DFT results

* bilayer of α-In2Se3 (fourfold side up) on α-In2Se3 (fourfold side down) midway between AbBcA BcAaB and AbBcA CaBbC stacking, stacking written from the bottom layer up, anion sites capitalized: rev-vdW-DF2 in Quantum ESPRESSO on VASP's geometries (remark: not checked against measurements; sensitive to the choice of valence shells) energy relative to AbBcA BcAaB stacking 28.93 meV per unit cell
* single Mg atom on suspended single-layer 1H-TaS$_{2}$ with one V_S in the top face: r2SCAN+rVV10 on rev-vdW-DF2 geometries (remark: this method missed its lab check; noisy, as this method makes the sheet falsely magnetic) binding energy (at its deepest site, against the free atom, positive if bound) 2.22 eV, energy relative to the free atom (at the transition state for passing through) 0.41 eV, energy relative to an adatom on the pristine sheet (at its deepest site) 0.45 eV, energy relative to an adatom on the pristine sheet (at the transition state for passing through) 3.08 eV
* a shorted capacitor of tetragonal (P4mm) PbTiO3 (001) between Pt(001) electrodes, 9 cation planes thick, ending in TiO2, fcc Pt strained to fit the film, abrupt single-domain model, at the interface that the polarization points away from: r2SCAN+rVV10 (remark: not checked against measurements) distance from the film's outermost cations to the electrode's first plane 2.30 Å, buckling of the electrode's first plane 0.00 Å, Bader charge of the nearer half of the electrode 1.25 e/nm², mean Bader charge of the film's outermost O -1.10 e, greatest height of the film's O beyond its outermost cations 0.22 Å
* substrate-free alpha-Ga$_{2}$O$_{3}$ film (R$\bar{3}$c corundum) with (0001) orientation and 6 layers of cations, 1 adsorbed H$_{2}$O per face per 22 Å² surface unit cell, indices based on a 5.0 × 5.0 × 13.4 Å unit cell: r2SCAN+rVV10 (remark: not checked against measurements) surface stress along the cell's 4.99 Å edge (positive if tensile) -1.10 N/m, surface stress perpendicular to the cell's 4.99 Å edge (positive if tensile) -1.87 N/m, magnitude of the shear surface stress along the cell's 4.99 Å edge 0.22 N/m
* otherwise hydrogen-terminated Ge(110) surface, reaction Sb(CH3)3(g) → Sb(CH3)2* + CH3* (dissociative adsorption) at two bonded surface atoms (bare Ge and bare Ge), slab model with a 1.36 nm² lateral cell: RPBE//r2SCAN+rVV10 (remark: r2SCAN+rVV10 missed its lab check on barriers; a higher saddle may lie on the way) activation barrier (from the adsorbed state) 1.60 eV, transition-state energy (relative to the separated reactants) 1.46 eV, reverse barrier 2.30 eV
* GaN (P63mc), Al on Ga's site at the inversion domain boundary of the type IDB* on (10-10), charge 0: DFT-r2SCAN (remark: not checked against measurements) segregation energy (on the site nearest the fault plane, negative if bound) -0.037 eV, segregation energy (on the lowest site near the fault, negative if bound) -0.058 eV
* H-precovered Si$_{0.25}$Ge$_{0.75}$(001)-(2×1), reaction site excepted, reaction Ge2H6(g) → GeH3* + GeH3* (dissociative adsorption) at the two atoms of one dimer (bare Si and bare Si), slab model with a 2.51 nm² lateral cell: transition-state theory on RPBE//r2SCAN+rVV10 (remark: r2SCAN+rVV10 missed its lab check on barriers; a lower path may exist; one random arrangement of the alloy) log10 of the rate of crossing the barrier in s⁻¹ (from the gas at 1 Torr, per free site, 300 °C) -4.9, log10 of the rate of crossing the barrier in s⁻¹ (from the gas at 1 Torr, per free site, 400 °C) -3.9, log10 of the rate of crossing the barrier in s⁻¹ (from the gas at 1 Torr, per free site, 500 °C) -3.2
* α-cristobalite SiO$_{2}$(101) surface with 4.9 single silanol groups per nm², C atom (in C7H11HfO2; bonded to H, 2 C and Hf; one of 4 alike) of the adsorbed product of the step O-Hf(MeCp)2(OMe)* + H2O → O-Hf(MeCp)(OH)(OMe)* + MeCpH (earlier: Hf(MeCp)2Me(OMe) binds at O-H and loses Me as CH4), adsorption density 0.61 nm⁻²: PBEsol ΔSCF on r2SCAN+rVV10 geometries (remark: not checked against measurements; the product may have lower forms) core-level C 1s binding-energy shift (relative to C bonded to H, 2 C and Hf in gaseous Hf(MeCp)2Me(OMe), 1.42, 1.42 and 2.50 Å from its heavy neighbours) 0.58 eV
* N-precovered Mo(110) (8.0 N per nm²) with adsorbed MoBr$_{4}$, slab area 1.12 × 10⁻¹⁴ cm² per cell: rev-vdW-DF2 (remark: this method missed its lab check on clean surfaces; the layer rearranges into a higher form than its reference, and a lower one may exist; an adsorbed state may be short-lived; it may split as it lands) adsorption energy (negative if bound) -3.57 eV, change in adsorption energy from the clean surface (positive if weaker) 2.81 eV
* Y vacancy on Al/Y-terminated C15 Al2Y(110), non-reconstructed surface, lowest-γ termination: RPBE (remark: not checked against measurements; this ideal face wouldn't be stable in equilibrium) effective formation energy (against the bulk, stoichiometric crystal at 300 °C) 0.34 eV
* substrate-free ultrathin HfO$_{2}$ film (polar orthorhombic Pmn21 parent phase, (101) orientation, 6 cation layers), indexed on a 3.4 × 5.1 × 3.8 Å cell, with 1 × (OH⁻ added on the positive face and H⁺ added on the negative face) per 26 Å² cell, faces named by its polarization as cut: r2SCAN+rVV10 (remark: not checked against measurements; the film left that phase as it relaxed, and what it became depends on the search) excess stress per face along the cell's 5.09 Å edge (positive if tensile) 1.27 N/m, excess stress per face perpendicular to the cell's 5.09 Å edge (positive if tensile) -1.11 N/m, magnitude of the shear excess stress per face along the cell's 5.09 Å edge 2.80 N/m
* amorphous phase of In-Ga-Zn-O with 5:1:3 cation stoichiometry, O atom (bonded to 1 In and 2 Zn; 3.45 Å from the defect) at an O vacancy holding one H (charge +1; as H on metal; the missing O was bonded to 1 Ga and 2 Zn; nearest metals Ga at 1.8 Å, Zn at 2.0 Å, Zn at 2.3 Å, Zn at 2.9 Å and Zn at 3.2 Å): DFT-r2SCAN (remark: not checked against measurements; a learned potential made the glass; without the cell's charged background, about 0.2 eV higher per unit of positive charge; with the core hole its sign may differ) initial-state O 1s binding-energy shift (relative to its element's mean in the defect-free film) -0.54 eV, initial-state O 1s binding-energy shift (relative to the same atom without the defect) 0.04 eV
* theta-Al2O3 (C2/m), interstitial H, charge 0, spin 1/2, about Cs symmetry, nucleus: O with 3 Al at 1.76 to 1.83 Å, 2.46 Å from the atom with the most spin: r2SCAN on HSE06 geometries (remark: this charge is never the stable one; in a test radical the isotropic part was over 25% off the all-electron value) isotropic ¹⁷O hyperfine coupling a -35.2 MHz, axial ¹⁷O hyperfine coupling b (A∥ = a + 2b) -7.27 MHz
* an O vacancy with added NH near the interface of amorphous Al2O3 on bixbyite In2O3(001), 0.0 Å into the bixbyite In2O3 from interface 1: DFT-HSE06 (remark: one site in one model; a metastable level; the glass itself may hold the carrier; this method missed its lab check) transition level above valence band of bixbyite In2O3 (+2/+1) 0.89 eV, transition level above valence band of bixbyite In2O3 (+1/0) 0.68 eV
* IrClBr$_{2}$⁻ formation by electron attachment to gas-phase IrClBr$_{3}$ with loss of a neutral bromine atom: B2GP-PLYP-D3(BJ)//ωB97X-D3(BJ) (remark: not checked against measurements; a ground state's spin is unsure) thermochemical threshold energy at 0 K -1.36 eV
* gaseous MoCl5(NHMe2), name: pentachloro(dimethylamine)molybdenum: ωB97X-D3(BJ) zero-point energy 2.849 eV
* one Rh atom on a free-standing octahedral (1T) TiS$_{2}$ monolayer missing one S atom from the upper face and a nearest S atom from the lower face, at the transition state for crossing the sheet: r2SCAN+rVV10 (remark: the spin state depends on the k-mesh) Hirshfeld moment of Rh 0.31 μB, net spin moment 2.03 μB
* gas-phase reaction [ZnH(OH)]2 → 2 ZnH(OH): a collision-limit estimate on PBE0-D3(BJ) (remark: not checked against measurements) log10 of an upper bound on the high-pressure rate constant in s⁻¹ (200 °C) 1.4, log10 of an upper bound on the high-pressure rate constant in s⁻¹ (300 °C) 4.2, log10 of an upper bound on the high-pressure rate constant in s⁻¹ (400 °C) 6.1
* *CCCHCCHO → *CCCHCCO + *H over Cu(111): rev-vdW-DF2 (remark: not checked against measurements) reaction energy (each species adsorbed separately) 0.55 eV
* low-density a-InGaZnO$_{4}$ model with ρ = 5.24 g·cm⁻³, O atom (bonded to 1 Ga and 3 Zn at 1.83 to 2.15 Å), melt-quench model no. 4, without defects: DFT-r2SCAN (remark: such values missed their lab check; a learned potential made the glass) quadrupole coupling C_Q of ¹⁷O 3.30 MHz, field-gradient asymmetry η 0.77
* formation of the NO⁺/CF$_{3}$⁻ ion pair in electron collisions with free CF$_{3}$NO molecules, parent molecule: trifluoronitrosomethane: ωB97M-V//ωB97X-D3(BJ) (remark: not checked against measurements) thermochemical threshold energy at 0 K 9.25 eV
* monoclinic ZrO$_{2}$($\bar{1}$11), hydroxylated (4.5 bridging OH per nm²), HfCl4 adsorbed on a full inhibitor layer of butanal (bound by butanal + H* → C4H9O*; 3.0 per nm²), 1.33 nm² of surface per supercell: r2SCAN+rVV10 (remark: not checked against measurements) molecular adsorption energy (negative if bound) -1.56 eV
* wurtzite Al0.75Sc0.25N with Hf on 12.5% of the cation sites and compensating vacancies on 4.17% of the cation sites, stress-free, one quasi-random Al28Sc12Hf6N48 cell, uniform polarization reversal through the layered hexagonal structure: DFT-r2SCAN (remark: the same calculation in r2SCAN+rVV10 missed its lab check; real films switch at far lower fields) intrinsic coercive field from the path's steepest slope (forward) 9.8 MV/cm, intrinsic coercive field from the path's steepest slope (backward) 9.5 MV/cm
* WAl5 (P6322), (10-11) surface, outer planes as cut: Al/Al/Al/W at depths of 0.0/0.3/0.7/1.0 Å: rev-vdW-DF2 (remark: not checked against measurements; the surface reconstructs far from this termination) surface energy (at mid-range chemical potentials) 1.75 J/m², surface energy (Al-poor limit) 1.72 J/m², surface energy (Al-rich limit) 1.79 J/m²
* gaseous MoO2(OH)2, name: dihydroxodioxomolybdenum: binary-encounter-Bethe (BEB) theory on Hartree-Fock orbitals with an ωB97M-V threshold (remark: not checked against measurements; Hartree-Fock's electronic state may differ from DFT's) total electron-impact ionization cross section at 12 eV 0.0313 Å², total electron-impact ionization cross section at 15 eV 0.348 Å², total electron-impact ionization cross section at 20 eV 1.88 Å², total electron-impact ionization cross section at 30 eV 4.86 Å², total electron-impact ionization cross section at 50 eV 7.83 Å², total electron-impact ionization cross section at 70 eV 8.98 Å²
* seventh transition state in the aqueous oxidation of the Ga-As bond of GaCl2(H2O)-AsH2 (a cluster model of GaAs) by Br2, 3 further explicit waters, etchant at 1 mol/L, multistep oxidation; at this point: Ga-As breaks: B3LYP-D4/C-PCM Ga-As distance (bond to the leaving group) 3.043 Å, magnitude of the imaginary frequency 79 cm-1
* reaction Mo((CH3)3CNH)((CH3)3CN)(NH2)* → Mo((CH3)3CNH)((CH3)3CN)(NH)* + H* on Mo/N-terminated β-Mo2N(001): rev-vdW-DF2 (remark: this method puts whole depositions too far uphill; the program warned about an electronic state) reaction energy (each species adsorbed separately) -0.07 eV
* a Si vacancy near the interface of pseudomorphic Si0.75Ge0.25 on Si(001), 3.4 Å into the Si from interface 1, at a site bonded to 4 Si: DFT-HSE06 (remark: one site in one model; shallow levels aren't counted; a nearby site is lower; a lower state of another sort isn't counted) stable charge with the Fermi level at the VBM of Si0.75Ge0.25 0.00 e, stable charge with the Fermi level at the CBM of Si0.75Ge0.25 -2 e
* AlHCl$_{2}$ adspecies on the Al termination of RuAl(100): rev-vdW-DF2 shortest bond from adsorbate Al to surface Ru 2.49 Å, shortest bond from adsorbate Al to surface Al 2.52 Å, shortest bond from adsorbate Cl to surface Al 2.62 Å, shortest bond from adsorbate H to surface Al 1.78 Å, Al-Cl bond length within the adsorbate 2.22 Å, Al-H bond length within the adsorbate 1.73 Å
* HfF4 (C2/c): RPBE//rev-vdW-DF2 (remark: not checked against measurements; has imaginary modes) harmonic enthalpy of formation at 298 K (from solid Hf and F2 gas at 1 bar) -3.541 eV/atom
* hexagonal La2O3 (P-3m1), vacancy of O, charge -2, spin 1, on the O site with 4 La at a mean 2.39 Å, about C3v symmetry, nucleus: La with 7 O at 2.36 to 2.78 Å, 5.43 Å from the atom with the most spin, mean of 3 alike: r2SCAN on HSE06 geometries net spin on the atom (in its Voronoi cell) 0.031 electrons
* aqueous conversion of [CdF(H2O)5]⁺ (octahedral, singlet) to [CdF(H2O)6]⁺ (pentagonal bipyramidal, singlet), mass-balanced with liquid-phase water: ωB97M-V/SMD//B3LYP-D4 with 12 explicit outer waters and a learned potential's vibrations (remark: not checked against measurements; unsure by about 10 kJ/mol) standard Gibbs energy change at 25 °C 22.0 kJ/mol